Simulation summary

a-InGaZnO4 (cooling rate 3 K/ps), O atom (of those within 4 Å) whose 1s level changes most at an O vacancy holding one H (charge -1; with two electrons trapped on metals) by r2SCAN ΔSCF (remark: not checked against measurements; a learned potential made the glass; some sites may ionize in a larger cell; some sites include a lasting rearrangement of the glass; most sites are probably less stable than at charge +1) -> 1-standard-deviation spread of the O 1s XPS chemical shift over 19 sites 0.42 eV